Calculated properties

With r2SCAN+rVV10, we obtain for perovskite BaTiO3 with 2 Ba replaced by La and 2 Ti by Ga in a supercell of 8 formula units (single quasirandom supercell with Cm symmetry at zero stress) (remark: not checked against measurements) a mean La–X distance (X = bonded atom) of 2.700 Å, a minimum bond length around La of 2.535 Å, an effective coordination number of La of 11.3, a max. La displacement from ideal site of 0.17 Å, a mean Ba–X distance (X = bonded atom) of 2.827 Å and a minimum bond length around Ba of 2.759 Å.